Computed values

1. rhombohedral SnSc2N in R-3m, #166: r2SCAN+D3(BJ) mean atomic volume 16.7 Å3/atom
2. orthorhombic CrCoAs2(010) surface in Pmn21, #31, 10.7 Å film: GGA-PBEsol γ_surf 2.02 J/m²
3. MgRh5Zn4 in P4/mmm: GGA-PBEsol (remark: without LO-TO splitting) ω_max(Γ) 310 cm⁻¹
4. Rh4Ni3Ge in I4/mmm: GGA-PBEsol a-axis length 3.814 Å, lattice constant c 13.66 Å, density ρ 11.04 g/cm^3, average nearest-neighbor distance ⟨d_NN⟩ 2.545 Å, minimum nearest-neighbour distance 2.539 Å
5. triclinic SeS2 in P1, #1, Ga_Se (site 1 of 2), 1 in 12: HSE06+D3(BJ) computed highest occupied to lowest unoccupied eigenvalue gap 0.977 eV, total spin magnetic moment of the cell 1 Bohr magnetons, largest on-site spin moment 0.209 Bohr magnetons
6. tetragonal Ru2PrP2(100) surface in I4/mmm, #139, 8.1 Å film: GGA-PBEsol magnetic moment per atom 0.39 μB/atom
7. orthorhombic FeTlBr4(001) surface in Pnna, #52, 10.1 Å film: r²SCAN (remark: not the ground state) ionization energy 7.08 eV
8. orthorhombic AlZnV2Ti2C2 in Imm2, #44: HSE (remark: doubtful: it includes the strain energy of another functional's geometry) energy relative to the composition-weighted average of V4ZnAlC2 and Ti4ZnAlC2 in their P-6m2 forms 2.250 meV/atom
9. orthorhombic RhLaGe2(001) surface in Cmcm, #63, 4.3 Å film: HSE (remark: doubtful: it includes the strain energy of another functional's geometry) γ_surf 1.24 J/m²
10. rhombohedral InYSe3 in R3m, #160, nanosheet, 1 layer: r2SCAN+D3(BJ) (remark: doubtful) ionization energy 5.10 eV
11. tetragonal Mo7Ti in P4/mmm, #123, Nb_Mo (site 2 of 4), 1 in 28: PET-MAD-S 1.6 (machine-learned potential) substitutional energy -0.02 eV
12. tetragonal Zn2HgMgS4 in I-42m, #121, Cu_Hg, 1 in 4: HSE (remark: doubtful) total spin magnetic moment of the cell 1 Bohr magnetons
13. alpha-PtTi: r²SCAN formation enthalpy -1.01 eV per atom
14. monoclinic ZnIrCa4(001) surface in C2/c, #15, 11.0 Å film: GGA-PBEsol density of states within about 0.2 eV of the Fermi energy 0.807 states/eV per atom
15. orthorhombic Nb13Ti3 in Amm2, #38, Sn_Nb (site 3 of 7), 1 in 26: r²SCAN a-axis length 6.600 Å, b-axis lattice constant 9.366 Å, lattice constant c 9.271 Å, mean dopant–neighbour distance over the 8 closest atoms 2.920 Å, lattice volume change on a per-atom basis 0.356 %
16. tetragonal CuPN2 in I-42d, #122, Se_N, 1 in 20: PBEsol+U (remark: doubtful) computed maximum bandgap in the neighbourhood of the Fermi energy 0.865 eV
17. orthorhombic Al3Ru6Nb2Ti in Immm, #71: MACE-MPA-0 (machine-learned potential) compression modulus 254 GPa
18. YRhPO in P4/nmm, (100) surface, 5.9 Å film: r²SCAN E_vac − E_F 4.11 eV
19. TlCuS in P4/nmm, Cl substituting for S, 1 in 8: SG4 (remark: doubtful: it includes the strain energy of another functional's geometry) substitutional energy 0.17 eV
20. TaMoN in P4/nmm, Ag substituting for Mo, 25% Ag: HSE density of states within about 0.4 eV of the Fermi energy 0.334 states/eV per atom
21. monoclinic AgScP2O7 in C2, #5, neutral Va_P, 33-atom cell: Hartree-Fock total spin magnetic moment of the cell 3 Bohr magnetons, largest on-site spin moment 0.835 Bohr magnetons
22. orthorhombic Ag2CuCo7 in Amm2, #38: GGA-PBEsol density of states within about 0.4 eV of the Fermi energy 0.955 states/eV per atom, spin polarization near E_F -60.57 %, largest on-site spin moment 1.641 Bohr magnetons, energy relative to the composition-weighted average of Co7Ag3 and Co7Cu3 in their Amm2 forms -13.84 meV/atom
23. trigonal GaInAsSb in P3m1, #156, Ti_Ga, 1 in 9: vdW-DF-C09 (remark: doubtful: the moment doesn't fit the electron count, so bands are partly filled on this k-mesh) total spin magnetic moment of the cell 0.750 Bohr magnetons, largest on-site spin moment 0.735 Bohr magnetons
24. tetragonal IrNbSr in P4/nmm, #129, W_Nb, 1 in 8: GGA-PBEsol density of states within about 0.4 eV of the Fermi energy 0.785 states/eV per atom
25. tetragonal Y2Sb(100) surface in I4/mmm, #139, 6.6 Å film: HSE density of states within about 0.2 eV of the Fermi energy 0.846 states/eV per atom
26. HfNb2WC4 in Cm: r²SCAN density of states within about 0.4 eV of the Fermi energy 0.325 states/eV per atom, G_H 210.8 GPa, Young's modulus E in the Hill approximation 515.9 GPa, VRH Poisson's ratio 0.224, polycrystalline longitudinal sound velocity 7.339 km/s, polycrystalline transverse sound velocity 4.380 km/s
27. orthorhombic Ni5Pt6Co(010) surface in Cmmm, #65, 17.1 Å film: r²SCAN magnetic moment per atom 0.77 μB/atom
28. rhombohedral GaLaO3, P_O, 16.7% P: r²SCAN total spin magnetic moment of the cell 1 Bohr magnetons, largest on-site spin moment 0.485 Bohr magnetons
29. rhombohedral Rh2BaSb in R-3m, #166, Pb_Sb, 1 in 8: GGA-PBEsol density of states within about 0.4 eV of the Fermi energy 0.514 states/eV per atom
30. tetragonal Ni2Pt3Co2Fe in P4mm, #99: GGA-PBEsol softest optical mode frequency at q = 0 (negative if unstable) 57.89 cm⁻¹
31. tetragonal SnNi5Ge in P4/mmm, #123, Si_Ge, 1 in 4: PBEsol+DMFT largest persistent d-electron local moment in the paramagnet 0.032 Bohr magnetons, instantaneous d-shell moment (maximum over sites) 0.977 Bohr magnetons
32. monoclinic GaIn2Al3P4As2 in Cm, #8: HSE mean atomic volume 22.9 Å3/atom